{"compound": "the aqueous equilibrium [TiF3(H2O)3]⁺ + F⁻ ⇌ [TiF4(H2O)2] + H2O", "method": "LC-ωPBE-D3(BJ)/SMD//B3LYP-D4 with no outer waters", "remark": "the same calculation in ωB97M-V/SMD missed its lab check; the method's mean absolute error on like measurements is 8.8 log units", "log10 of the binding constant at 25 °C": 25.2}
{"compound": "reaction [TiF(H2O)5]³⁺ + F⁻ ⇌ [TiF2(H2O)4]²⁺ + H2O in aqueous solution", "method": "ωB97M-V/SMD//B3LYP-D4 with 12 explicit outer waters", "remark": "this method missed its lab check; the method's mean absolute error on like measurements is 1.8 log units", "log10 of the binding constant at 25 °C": 10.8, "standard Gibbs energy of reaction at 25 °C [kJ/mol]": -61.9}
{"compound": "complexation equilibrium [Mn(H2O)6]²⁺ + H2PO4⁻ ⇌ [Mn(H2PO4)(H2O)5]⁺ + H2O in water", "system": "ligand, in any protonation state: phosphate", "method": "ωB97M-V/SMD//B3LYP-D4 with 12 explicit outer waters", "remark": "this method missed its lab check; the method's mean absolute error on like measurements is 1.8 log units", "log10 of the binding constant at 25 °C": 2.1, "standard Gibbs energy of reaction at 25 °C [kJ/mol]": -12.0}
{"compound": "aqueous equilibrium [Ag(NH3)3]⁺ + NH3 ⇌ [Ag(NH3)4]⁺", "method": "r²SCAN-D4/SMD//B3LYP-D4 with no outer waters", "remark": "the same calculation in ωB97M-V/SMD missed its lab check; the method's mean absolute error on like measurements is 8.8 log units", "log10 of the binding constant at 25 °C": -1.7}
{"compound": "[Zn(H2O)6]²⁺ + Br⁻ = [ZnBr(H2O)5]⁺ + H2O in aqueous solution", "method": "ωB97M-V/SMD//B3LYP-D4 with 12 explicit outer waters", "remark": "this method missed its lab check; the method's mean absolute error on like measurements is 1.8 log units", "log10 of the binding constant at 25 °C": -0.2, "standard Gibbs energy of reaction at 25 °C [kJ/mol]": 1.3}
{"compound": "[AlCl(H2O)5]²⁺ + Cl⁻ = [AlCl2(H2O)4]⁺ + H2O in aqueous solution", "method": "ωB97M-V/SMD//B3LYP-D4 with 12 explicit outer waters", "remark": "this method missed its lab check; the method's mean absolute error on like measurements is 1.8 log units; a structure keeps a stray imaginary mode", "log10 of the binding constant at 25 °C": -5.9, "standard Gibbs energy of reaction at 25 °C [kJ/mol]": 33.7}
{"compound": "the aqueous equilibrium [Ni(H2O)6]²⁺ + C2H6O7P2²⁻ ⇌ [Ni(C2H6O7P2)(H2O)4] + 2 H2O", "system": "ligand, in any protonation state: 1-hydroxyethane-1,1-diphosphonate", "method": "r²SCAN-D4/SMD//B3LYP-D4 with no outer waters", "remark": "the same calculation in ωB97M-V/SMD missed its lab check; the method's mean absolute error on like measurements is 8.8 log units", "log10 of the binding constant at 25 °C": 16.2}
{"compound": "complexation reaction [Ru(H2O)6]³⁺ + C4H4O5²⁻ = [Ru(C4H4O5)(H2O)4]⁺ + 2 H2O in water", "system": "ligand, in any protonation state: L-malate", "method": "r²SCAN-D4/SMD//B3LYP-D4 with no outer waters", "remark": "the same calculation in ωB97M-V/SMD missed its lab check; the method's mean absolute error on like measurements is 8.8 log units", "log10 of the binding constant at 25 °C": 31.2}